First-principles data

magnesium oxide, C_Mg, defect charge -2, spin moment 2 μB, off-center C in a vacancy-interstitial-like configuration by hybrid DFT (HSE06) => carbon–oxygen separation for the 4th to 5th nearest O atoms in the combined coordination environment of C and its original site 2.89 Å, longitudinal spring constant between carbon and its 4th through 5th nearest oxygen atoms among the neighbors of its relaxed and initial positions 1.5 eV/Å², d(C–O) for the 6th closest O atom among the neighbours of C and of its initial site 3.68 Å, stretching constant k(C–O) for the 6th nearest O among atoms neighboring C or its starting site -0.1 eV/Å²
monoclinic zirconia in P21/c, no. 14, C_Zr, charge q = 0, off-site relaxation of C, quasi-interstitial beside the vacant site by DFT (r2SCAN) => d(C–O) for the 7th closest O atom among the neighbours of C and of its initial site 3.33 Å, stretching constant k(C–O) for the 7th nearest O among atoms neighboring C or its starting site -0.6 eV/Å², d(C–O) for the 8th closest O atom among the neighbours of C and of its initial site 3.36 Å, stretching constant k(C–O) for the 8th nearest O among atoms neighboring C or its starting site -0.6 eV/Å²
rutile tin dioxide, C_Sn, charge q = 0, off-site relaxation of C, quasi-interstitial beside the vacant site by DFT (r2SCAN) => length of each of the 2 shortest C–O contacts, counting neighbors of C and of its unrelaxed position 1.29 Å, C–O stretching force constant for the 2 nearest O atoms among the neighbors of C and of its initial site 30.2 eV/Å², distance r(C–O) to the 3rd nearest of the O atoms adjacent to C or to its site before relaxation 1.31 Å, C–O bond-stretching force constant (3rd closest O atom among the neighbours of C and of its original site) 25.9 eV/Å², carbon–oxygen separation for the 4th to 5th nearest O atoms in the combined coordination environment of C and its original site 2.90 Å, longitudinal spring constant between carbon and its 4th through 5th nearest oxygen atoms among the neighbors of its relaxed and initial positions -0.7 eV/Å²